Calculated properties

When InSnCu2 (P-3m1) (50% unlike-species pairs, P-3m1 ordering) is calculated with r²SCAN+SOC, the average DOS within approximately ±0.4 eV of the Fermi level is 0.327 states/eV per atom.
When HfZr3Co4Pd4In4 (P-43m) is calculated with PBEsol, the average DOS within approximately ±0.4 eV of the Fermi level is 0.748 states/eV per atom, the DOS spin polarization near EF is -11.85 % and the maximum spin magnetic moment on a single atom is 0.742 μ_B.
We ran r²SCAN on Zr3Ge4 (Cmcm) ((100)-plane biaxial strain: +1%) and found that its average DOS within approximately ±0.4 eV of the Fermi level is 0.397 states/eV per atom, its strain energy per atom is 2.290 meV/atom and its half-trace of the in-plane stress tensor (compression negative) is 1.992 GPa.
We ran PBEsol on Fe3Pd2Ni (Imma) ((001)-plane biaxial strain: -0.8%) and found that its average DOS within approximately ±0.4 eV of the Fermi level is 0.733 states/eV per atom, its DOS spin polarization near EF is -51.46 %, its maximum spin magnetic moment on a single atom is 2.883 μ_B, its strain energy per atom is 1.194 meV/atom and its half-trace of the in-plane stress tensor (compression negative) is -2.003 GPa.
When Mn2ZnGa (I4/mmm) is calculated with HISS, the average DOS within approximately ±0.4 eV of the Fermi level is 0.386 states/eV per atom and the maximum spin magnetic moment on a single atom is 3.799 μ_B.
We ran PBEsol on Cu4Al (P2_13) ((001)-plane biaxial strain: +3%) and found that its average DOS within approximately ±0.4 eV of the Fermi level is 0.285 states/eV per atom and its half-trace of the in-plane stress tensor (compression negative) is 4.199 GPa.
We ran MS-B86bl on NbPdSi (Pnma) ((010)-plane biaxial strain: +1.2%) and found that its average DOS within approximately ±0.4 eV of the Fermi level is 0.541 states/eV per atom.
When MnCu14Al (P4/mmm) is calculated with PBEsol+SOC, the average DOS within approximately ±0.4 eV of the Fermi level is 0.363 states/eV per atom, the maximum spin magnetic moment on a single atom is 3.650 μ_B and the maximum absolute local orbital moment is 0.009 μ_B.
When Ni8B3C (P422) ((110)-plane biaxial strain: -1.2%) is calculated with PBEsol, the average DOS within approximately ±0.4 eV of the Fermi level is 0.628 states/eV per atom, the strain energy per atom is 3.642 meV/atom and the half-trace of the in-plane stress tensor (compression negative) is -5.880 GPa.
We ran PBEsol on Fe2Ni9As (P4/mmm) and found that its average DOS within approximately ±0.4 eV of the Fermi level is 0.900 states/eV per atom, its DOS spin polarization near EF is -45.78 % and its maximum spin magnetic moment on a single atom is 2.876 μ_B.
We ran PBEsol on TaNb3N4 (P2_1/m) (pressurized to 3 GPa) and found that its average DOS within approximately ±0.4 eV of the Fermi level is 0.385 states/eV per atom.
When Sc2PdRh (P4/mmm) (cell parameters taken from Sc2NiPd) is calculated with r²SCAN, the average DOS within approximately ±0.4 eV of the Fermi level is 0.491 states/eV per atom.
We ran HSE06 on Mg2Hf2SbAs (Cmcm) (+1% biaxial strain parallel to (001), zero out-of-plane strain) and found that its average DOS within approximately ±0.4 eV of the Fermi level is 0.364 states/eV per atom, its strain energy per atom is 2.789 meV/atom and its half-trace of the in-plane stress tensor (compression negative) is 2.015 GPa.
When MnRuSi (Cm) (cell parameters taken from MnFeSi) is calculated with PBEsol, the average DOS within approximately ±0.4 eV of the Fermi level is 0.299 states/eV per atom and the maximum spin magnetic moment on a single atom is 2.072 μ_B.
We ran LDA on VSn4S10 (P-3m1) and found that its average DOS within approximately ±0.4 eV of the Fermi level is 0.218 states/eV per atom, its DOS spin polarization near EF is 71.14 % and its maximum spin magnetic moment on a single atom is 1.121 μ_B.
When Co6Zn3Al2Ga (Cmmm) (on the lattice of Ir6Zn3Al2Ga) is calculated with HSE06, the average DOS within approximately ±0.4 eV of the Fermi level is 0.336 states/eV per atom.